Simulation summary

formula	space group	system	functional	remark	result
rhombohedral BiMgSrI	R-3m, rhombohedral	2D form, 1 layer	HLE17	-	electron affinity χ 4.4 eV
hexagonal AuTi4C2As	P-6m2, hexagonal	Li_{Au} defect, 1 in 4	MACE-MPA-0 (machine-learned potential)	-	substitutional energy 0.7 eV
rhombohedral SnGe9Si6	R3m, rhombohedral	V_{Si}^0 defect (site 4 of 6), 48-atom cell, from the pure elements	SevenNet-0 (machine-learned potential)	doubtful: a label or description may not fit the structure that was computed	defect formation enthalpy ΔHf 0.4 eV
orthorhombic RuW3Ta4	Pmmm, orthorhombic	V_{W}^0 defect (site 2 of 2), 32-atom cell	HSE06	-	DOS within ~0.4 eV of EF 0.491 states/eV per atom